Computed values

TASK predicts that L10 TiGa (remark: not checked against measurements) has an areal ballistic conductance for transport normal to the (001) plane of 0.616 ×10¹⁵ S/m², an areal ballistic conductance for transport normal to the (100) plane of 0.750 ×10¹⁵ S/m², an areal ballistic conductance for transport normal to the (110) plane of 0.822 ×10¹⁵ S/m², an areal ballistic conductance for transport normal to the (101) plane of 0.739 ×10¹⁵ S/m², an areal ballistic conductance for transport normal to the (111) plane of 0.814 ×10¹⁵ S/m² and an orientation-averaged ballistic conductance per unit area of 0.760 ×10¹⁵ S/m².
PBEsol gives ScRu<sub>2</sub> (No. 194) (remark: not checked against measurements) an areal ballistic conductance for transport normal to the (0001) plane of 0.967 ×10¹⁵ S/m², an areal ballistic conductance for transport normal to the (10-10) plane of 0.606 ×10¹⁵ S/m², an areal ballistic conductance for transport normal to the (11-20) plane of 0.626 ×10¹⁵ S/m², an areal ballistic conductance for transport normal to the (10-11) plane of 0.739 ×10¹⁵ S/m² and an orientation-averaged ballistic conductance per unit area of 0.772 ×10¹⁵ S/m².
PBEsol gives SnMo6S8 (R-3) (r2SCAN structure) an areal ballistic conductance for transport normal to the (0001) plane of 0.268 ×10¹⁵ S/m², an areal ballistic conductance for transport normal to the (10-10) plane of 0.237 ×10¹⁵ S/m², an areal ballistic conductance for transport normal to the (11-20) plane of 0.233 ×10¹⁵ S/m² and an areal ballistic conductance for transport normal to the (10-11) plane of 0.257 ×10¹⁵ S/m².
r²SCAN with spin–orbit coupling predicts that LaRe<sub>2</sub>Si<sub>2</sub> (No. 74) (r2SCAN-optimized geometry with lattice parameters a < b < c) has an areal ballistic conductance for transport normal to the (001) plane of 0.0875 ×10¹⁵ S/m², an areal ballistic conductance for transport normal to the (100) plane of 0.280 ×10¹⁵ S/m², an areal ballistic conductance for transport normal to the (010) plane of 0.242 ×10¹⁵ S/m², an areal ballistic conductance for transport normal to the (110) plane of 0.263 ×10¹⁵ S/m², an areal ballistic conductance for transport normal to the (101) plane of 0.277 ×10¹⁵ S/m² and an areal ballistic conductance for transport normal to the (011) plane of 0.238 ×10¹⁵ S/m².
PBEsol predicts that Y<sub>3</sub>AlC<sub>3</sub> (No. 51) (geometry optimized at the r²SCAN level, axis convention b < a < c) (remark: without dispersion, so weakly bound layers or chains may lie too far apart) has an areal ballistic conductance for transport normal to the (111) plane of 0.353 ×10¹⁵ S/m².
HSE06 gives Mg<sub>5</sub>In<sub>2</sub> (No. 72) (r2SCAN-optimized geometry with lattice parameters c < a < b) an areal ballistic conductance for transport normal to the (111) plane of 0.460 ×10¹⁵ S/m².
r2SCAN gives hcp Zn (No. 194) (r2SCAN-relaxed structure) an areal ballistic conductance for transport normal to the (0001) plane of 0.836 ×10¹⁵ S/m², an areal ballistic conductance for transport normal to the (10-10) plane of 0.710 ×10¹⁵ S/m², an areal ballistic conductance for transport normal to the (11-20) plane of 0.758 ×10¹⁵ S/m² and an areal ballistic conductance for transport normal to the (10-11) plane of 0.767 ×10¹⁵ S/m².
r²SCAN with spin–orbit coupling gives YPdGa<sub>2</sub> (No. 63) (relaxed using the r2SCAN functional, a the shortest axis and b the longest) an areal ballistic conductance for transport normal to the (111) plane of 0.493 ×10¹⁵ S/m².